Calculated properties

crystal & space group & functional & result \\
\hline
Ba$_{2}$MoO$_{6}$Y & P2$_{1}$/c & r2SCAN+U & ⟨V$_{Bader}$⟩(Ba) 22.8 Å³; ⟨V$_{Bader}$⟩(Y) 11.8 Å³; ⟨V$_{Bader}$⟩(Mo) 9.1 Å³; ⟨V$_{Bader}$⟩(O) 13.7 Å³ \\
Ag$_{5}$CaMg$_{7}$ & Imm2 & r²SCAN & ⟨V$_{Bader}$⟩(Ca) 16.1 Å³; ⟨V$_{Bader}$⟩(Mg) 10.3 Å³; ⟨V$_{Bader}$⟩(Ag) 35.8 Å³ \\
Ba$_{3}$PdZn$_{3}$ & C2/m & r²SCAN & ⟨V$_{Bader}$⟩(Ba) 32.3 Å³; ⟨V$_{Bader}$⟩(Pd) 27.9 Å³; ⟨V$_{Bader}$⟩(Zn) 30.2 Å³ \\
I$_{8}$NpTl$_{3}$ & C222 & r2SCAN+U & ⟨V$_{Bader}$⟩(Tl) 31.7 Å³; ⟨V$_{Bader}$⟩(Np) 21.5 Å³; ⟨V$_{Bader}$⟩(I) 53.5 Å³ \\